Calculations on the (110) surface of CaSiN2 (space group I-42d) (3.7 Å film) with hybrid DFT (HSE06) yield a calculated smallest direct gap of 3.249 eV. In experiments on bulk CaSiN2 (orthorhombic, Pbca), the optical gap is 4.16 eV (powder, diffuse reflection spectrum). With DFT (LDA), we obtain for the point defect Br(Se) (6-fold site) in Sb₂SeTe₂ (space group No. 2) (sublattice concentration 1/6) a substitution energy of -0.3 eV. Calculations on the point defect W(Ge) (site 1 of 2) in Ge-III (sublattice concentration 1/48) with hybrid DFT (HSE06) (remark: doubtful) yield a substitution energy of 3.7 eV. With hybrid DFT (HSE06), we obtain for Pd₈CuIn₂ (space group No. 12) a calculated band gap of 0.0 eV. With DFT (r2SCAN), we obtain for the (0001) surface of PdAg3 (space group P63/mmc) (11.6 Å film) (remark: doubtful) a density of states within about 0.2 eV of the Fermi level of 0.278 states/eV per atom. Calculations on Se substituting for S in SnS (space group P21/m) (1 in 16) with r2SCAN+rVV10 yield a substitution energy of 0.2 eV. With HSEsol, we obtain for CsRbSb₂S₄ (100) (space group No. 5) (film 19.7 angstroms in thickness) (remark: doubtful: it includes the strain energy of another functional's geometry) a surface energy of 0.2 J/m2. With DFT (r2SCAN), we obtain for the point defect Sn(Sb) (site 6 of 8) in In₃GaSb₄ (space group No. 8) (sublattice concentration 1/24) a substitution energy of 0.9 eV. With DFT (r2SCAN), we obtain for HfMoS2TeSe (space group Imm2) a density of 6.449 g/cm³, a mean distance to the nearest neighbour of 2.524 Å, a lattice constant a of 7.237 Å, a lattice constant b of 7.483 Å, a lattice constant c of 10.37 Å and a mean distance from Hf to its 6 nearest neighbours of 2.626 Å. With hybrid DFT (HSE06), we obtain for alpha-SrGeP₂O₈ a lattice constant a of 16.42 Å, a lattice constant b of 5.064 Å and a lattice constant c of 7.962 Å. Calculations on Hf₅TiC₆ (space group No. 164) with DFT (r2SCAN) yield a density of states within about 0.4 eV of the Fermi level of 0.133 states/eV per atom. Calculations on a neutral Cd vacancy in cubic CsCdCl3 (space group Pm-3m) (40-atom cell) with r2SCAN+rVV10 (remark: doubtful: the moment doesn't fit the electron count, so bands are partly filled on this k-mesh) yield a net spin moment of the cell of 0.606 μB and a largest spin moment on one atom of 0.032 μB. With optB88-vdW, we obtain for a neutral Cu-on-Ir antisite in MgSc4Ir2Cu (space group R-3m) (32-atom cell, from the pure elements) (remark: doubtful: it includes the strain energy of another functional's geometry) a formation energy of 1.8 eV. With DFT (PBEsol), we obtain for Mg₄Ag₃Sn (space group No. 166) a density of states within about 0.2 eV of the Fermi level of 0.286 states/eV per atom. Calculations on the (010) surface of La2Ni2Ga (space group C2/c) (11.0 Å film) with DFT (r2SCAN) yield a density of states within about 0.2 eV of the Fermi level of 0.771 states/eV per atom. With optPBE-vdW, we obtain for Hf₄SnGe (101) (space group No. 124) (film 6.3 angstroms in thickness) (remark: doubtful: it includes the strain energy of another functional's geometry) a surface energy of 1.8 J/m2.